According to r2SCAN, half-Heusler CoVSb has an average QTAIM atomic volume of V of 11.4 Å³, an average QTAIM atomic volume of Co of 14.5 Å³ and an average QTAIM atomic volume of Sb of 23.1 Å³. At the r2SCAN level, marcasite FeTe2 (Pnnm, #58) shows a stiffness coefficient c44 of 59.8 GPa, a stiffness coefficient c55 of 83.3 GPa and a stiffness coefficient c66 of 98.9 GPa. According to r2SCAN, the strontium manganese aluminum sulfide Sr2MnAlS5 (P1, #1) has a modulus of rigidity (G) of 27.4 GPa, a Young's modulus of 69.1 GPa, a negative ratio of transverse to axial strain of 0.26, a crystallographic density D_x of 3.44 g/cc, a K of 48.1 GPa and an A_U of 0.52. At the r2SCAN level, CaLa2Pt9 (R-3m) shows an atomic volume of 19 Å³ per atom. According to r²SCAN+U, Ti2MnNiLi2O8 (C2/m, #12) has a hole effective mass along [001] of 1.1 m0, a hole effective mass along the b axis of 12 m0 and an effective mass of holes normal to the (100) plane of 30 m0. According to r2SCAN, the yttrium rhodium germanide Y2Rh12Ge7 (P-6, #174) has an average QTAIM atomic volume of Y of 14.8 Å³, an average QTAIM atomic volume of Rh of 17.0 Å³ and an average QTAIM atomic volume of Ge of 13.4 Å³. At the r2SCAN level, the niobium ruthenium germanide NbRuGe (P-62m, #189) shows a Ru NQCC (absolute value) of 22.7 MHz and a position of the highest-frequency peak in the ruthenium NQR spectrum of 6.68 MHz. According to r²SCAN+U shifted to the HSE06 gap, the strontium iron oxide Sr4Fe3O10 (P-1, #2) has a principal refractive index at 589 nm (29° from b) of 1.39, a 589 nm refractive index along an indicatrix axis inclined at 30° to a of 1.61 and a n(589 nm) nearly ⊥ ab of 2.56. At the r²SCAN+rVV10 level, SrBa2SiO (P4/mmm, #123) shows an average QTAIM atomic volume of Ba of 27.9 Å³, an average QTAIM atomic volume of Sr of 21.3 Å³, an average QTAIM atomic volume of Si of 51.3 Å³ and an average QTAIM atomic volume of O of 15.4 Å³. According to r²SCAN+rVV10, C16H13NO2 (P-1, #2) has a m_e* (6° from [100]) of 2.7 m0, a m_e* at 8° from b of 4.9 m0 and an effective mass of electrons at an angle of 5° to the normal of the ab plane of 25 m0. According to r2SCAN, the calcium nickel copper arsenide Ca2Ni3CuAs4 (P-4m2, #115) has a modulus of rigidity (G) of 43.7 GPa, a Young's modulus of 115 GPa, a negative ratio of transverse to axial strain of 0.32, a crystallographic density D_x of 6.24 g/cc, a K of 104 GPa and an A_U of 0.15. According to r2SCAN, CuSeO4·H2O (P-1) has a stiffness coefficient c11 of 96.0 GPa, a stiffness coefficient c12 of 32.3 GPa, a stiffness coefficient c13 of 20.8 GPa, a stiffness coefficient c22 of 97.6 GPa, a stiffness coefficient c23 of 33.4 GPa and a stiffness coefficient c33 of 63.6 GPa.